Simulation summary

[r2SCAN meta-GGA] monoclinic Co4B3P in P21/m: V/N = 8.7 Å^3/atom
[r2SCAN meta-GGA] orthorhombic CdHgK in Pmna: V/N = 31.4 Å^3/atom